Task: estimate the r2SCAN+U result for orthorhombic NiPt3O6 (space group Cmmm).
Answer: energy above hull 0.0 meV/atom, density 11.01 g/cm³ and formation energy with spin-orbit coupling -0.835 eV/atom

Task: estimate the DFT (r2SCAN) result for orthorhombic Y2S3 (space group Pnma).
Answer: nearest neighbours (Y–S) 2.74 Å